| Formula | Space group | Case | Functional | Result | measured |
|---|---|---|---|---|---|
| LiInCo4Se8 | F-43m | - | PET-OMat-S (machine-learned potential) | lowest ω_opt(Γ) (< 0 if imaginary) 80.39 1/cm | - |
| ordered Hg0.5Zn0.5S | P6_3mc, hexagonal | - | PBEsol | lowest ω_opt(Γ) (< 0 if imaginary) 25.67 1/cm | - |
| Hf1 S8 Ti2 Zr1 | P422, tetragonal | - | MACE-MPA-0 (machine-learned potential) | lowest ω_opt(Γ) (< 0 if imaginary) -93.48 1/cm | - |
| Ga1 Lu1 O3 | R-3, rhombohedral | - | PBEsol | lowest ω_opt(Γ) (< 0 if imaginary) 120.1 1/cm | - |
| Al1 Ca1 La1 O4 | I4mm, tetragonal | - | MACE-MPA-0 (machine-learned potential) | lowest ω_opt(Γ) (< 0 if imaginary) 126.8 1/cm | - |
| ordered Hf0.5Ti0.5O2 | P-4m2, tetragonal | - | PBE+U | lowest ω_opt(Γ) (< 0 if imaginary) -128.1 1/cm | - |
| cubic SrF2 | Fm-3m | - | PBEsol | lowest ω_opt(Γ) (< 0 if imaginary) 212.6 1/cm; relative permittivity ε_r (electronic contribution, averaged over directions) 2.287 | electronic permittivity 2.07 (fluorite) |
| anhydrite (CaSO4) | Cmcm, orthorhombic | under biaxial strain of -4.5% in the (010) plane | PBEsol | lowest ω_opt(Γ) (< 0 if imaginary) 33.61 1/cm; relative permittivity ε_r (electronic contribution, averaged over directions) 2.833; zero-frequency electronic refractive index (directional average) 1.683 | unstrained CaSO4 (anhydrite, Cmcm): electronic permittivity 2.5 (polycrystal, at optical frequencies), refractive index 1.575 (at 589 nm, single value) |
| B1 PbSe | - | uniaxially strained by +3% along [110] | rev-vdW-DF2 | lowest ω_opt(Γ) (< 0 if imaginary) 22.28 1/cm | - |
| ordered Cd0.75Zn0.25Se | Pm, monoclinic | at 2 gigapascals | Stillinger-Weber (force field) | lowest ω_opt(Γ) (< 0 if imaginary) 72.63 1/cm | - |
| wurtzite SiGe | P63mc | - | GFN1-xTB (tight binding) | lowest ω_opt(Γ) (< 0 if imaginary) 62.38 1/cm | - |
| ordered FeGe0.5Si0.5 | P-6m2, hexagonal | - | MACE-MPA-0 (machine-learned potential) | lowest ω_opt(Γ) (< 0 if imaginary) 92.56 1/cm | - |